* monoclinic strontium calcium aluminum nitride SrCa<sub>2</sub>Al<sub>2</sub>N<sub>4</sub> in Cc, monoclinic: r2SCAN optical dielectric constant calculated with r2SCAN 5.10
* rhombohedral LaCuO<sub>3</sub>: r2SCAN reaction energy for O<sub>2</sub> evolution 1.82 eV per molecule, first-step weight loss due to O<sub>2</sub> release 2.1 %
* triclinic LiHgCdInS<sub>4</sub> in P-1, triclinic: HSE06+D3 theoretical E<sub>g</sub>^dir 2.44 eV, mass density 5.19 g cm⁻³
* rhombohedral Nb<sub>6</sub>C<sub>3</sub>P<sub>2</sub>SI(0001) surface in R3m, rhombohedral: r²SCAN+D3 surface energy per unit area 0.4 J m⁻²
* monoclinic SnSbF<sub>5</sub> in Cc, monoclinic: HSE06 theoretical bandgap energy 4.7 eV
* cubic magnesium gallium oxide MgGa<sub>5</sub>O<sub>8</sub>(111) surface in F-43m, cubic: r2SCAN ΔE<sub>ads</sub> of undissociated H<sub>2</sub> at the r²SCAN level -0.15 eV
* NiScGa15Sn7O40 in Pm: r²SCANh mass density 5.83 g cm⁻³, formation energy ΔE<sub>cp</sub> relative to the most competing phases 111 meV atom⁻¹
* PbMg2ZrO6 in R-3: r2SCAN bulk modulus B 147 GPa
* monoclinic Ca<sub>3</sub>GeSe<sub>2</sub>S<sub>2</sub> in Cm, monoclinic: G0W0 with spin-orbit coupling theoretical bandgap energy 1.7 eV
* hexagonal barium tantalum molybdenum oxide BaTa<sub>2</sub>MoO<sub>6</sub> in P-62m, hexagonal: r2SCAN mass density 7.88 g cm⁻³, formation energy ΔE<sub>cp</sub> relative to the most competing phases 186 meV atom⁻¹, cohesive energy of the solid 6.80 eV atom⁻¹
* Sm4Ru7Ge6 in Im-3m: r2SCAN average volume per atom 18 Å3/atom
* orthorhombic chromium manganese silicide CrMn<sub>4</sub>Si<sub>2</sub> in Ibam, orthorhombic: r2SCAN E<sub>f</sub> -0.2 eV atom⁻¹
* monoclinic LuMo(PO<sub>4</sub>)<sub>3</sub> in P2<sub>1</sub>/c, monoclinic: r2SCAN bulk modulus B 50 GPa
* triclinic magnesium zirconium oxide Mg<sub>2</sub>Zr<sub>5</sub>O<sub>12</sub> in P-1, triclinic, vacant O site (VO): the study of a defect (r²SCAN, against HSE06's band edges) mid-gap defect formation enthalpy ΔH<sub>f</sub>(V_O) under extreme oxygen-poor growth conditions -1.93 eV
* rhombohedral Na<sub>2</sub>NbSbO<sub>6</sub> in R3, rhombohedral: r2SCAN E<sub>f</sub> -2.2 eV atom⁻¹
* ScAl3O6 in Pna21: r2SCAN net magnetization 0.0 μ_B/atom